Calculated properties

C3 N1 Ti4 (R3̄m), -3% biaxial strain parallel to (0001); GFN1-xTB (tight binding); elastic strain energy 27.29 meV atom⁻¹; mean in-plane stress σ∥ (positive = tensile) -15.88 GPa
O2 Sc1 Ta1 (Pnnm), +0.5% biaxial strain parallel to (100); MACE-MPA-0 (machine-learned potential) (remark: doubtful: it relaxed to a cell whose proportions differ from the given one's by over 8%); elastic strain energy 0.654 meV atom⁻¹; mean in-plane stress σ∥ (positive = tensile) 1.792 GPa
Ca3PSb (Pmm2), -1.5% biaxial strain in the (010) plane; r2SCAN+D3(BJ); elastic strain energy 2.981 meV atom⁻¹; mean in-plane stress σ∥ (positive = tensile) -0.837 GPa
ordered Cd₀.₅Zn₀.₅Cl₂ (C2/m), under biaxial strain of +2.4% in the (100) plane, other dimensions fixed; PBE+D3(BJ); elastic strain energy 6.000 meV atom⁻¹; mean in-plane stress σ∥ (positive = tensile) 1.964 GPa
zinc silicate-II, -3% biaxial strain parallel to (001); PBEsol; elastic strain energy 6.133 meV atom⁻¹; mean in-plane stress σ∥ (positive = tensile) -2.819 GPa
Ge1 N2 O1 Si1 (P2₁), +1.5% biaxial strain parallel to (010); PBEsol; elastic strain energy 4.039 meV atom⁻¹; mean in-plane stress σ∥ (positive = tensile) 3.728 GPa
cubic BaZrO3 (Pm-3m), +1.6% uniaxial strain along [111]; LDA; elastic strain energy 2.458 meV atom⁻¹; uniaxial tensile stress (negative in compression) 3.581 GPa
Ge3 Ni3 Pd1 Si1 (Pm), uniaxial strain ∥ [100]: +1.2%; LDA (remark: doubtful); elastic strain energy 1.000 meV atom⁻¹
F3 Li1 Na2 (P3̄m1), under biaxial strain of +2% in the (0001) plane, other dimensions fixed; RPBE; elastic strain energy 2.881 meV atom⁻¹; mean in-plane stress σ∥ (positive = tensile) 1.886 GPa
As1 Cd2 Cl1 (R3m), -1.2% biaxial strain parallel to (0001); PBEsol; elastic strain energy 2.863 meV atom⁻¹; mean in-plane stress σ∥ (positive = tensile) -1.205 GPa
InAlN2 (Pna21), -1% uniaxial strain along [010]; MACE-MPA-0 (machine-learned potential); elastic strain energy 0.807 meV atom⁻¹; uniaxial tensile stress (negative in compression) -2.001 GPa
Hf2 N4 Nb1 Ti1 (Pmn2₁), -2% biaxial strain parallel to (001); PET-OMAD-S (machine-learned potential); elastic strain energy 14.68 meV atom⁻¹; mean in-plane stress σ∥ (positive = tensile) -11.39 GPa